Crystal & Space group & Functional & Result \\
\hline
Sr$_{2}$ZnGa & P2$_{1}$/m & r2SCAN & lightness in the CIE L*a*b* color space 75; CIE 1976 a* coordinate 3; yellowness (b*) 2; C*$_{ab}$ 4 \\
SrYAuTe2S & Cmcm & r²SCAN+rVV10 & theoretical electronic band gap 0.99 eV \\